Simulation summary

Calculations on a C-vacancy complex (C(Ge)–V(Ge)) in Ge (at the measured lattice, charge -1, spin 1/2, about Cs symmetry, nucleus: Ge with 4 Ge at 2.44 to 2.45 Å, 6.43 Å from the atom with the most spin) with HSE06 (remark: sensitive to the k-mesh; the isotropic part lacks core polarization) yield a ⁷³Ge A-tensor principal component with the smallest absolute value of -1.50 MHz, a ⁷³Ge A-tensor principal component (second largest in magnitude) of -1.53 MHz and a principal ⁷³Ge HFCC of greatest magnitude of -3.35 MHz.